DFT results

Ra₂Ba₂SbI₅ (Immm) was studied in r2SCAN+rVV10, where its volume equals 49.2 Å3/atom.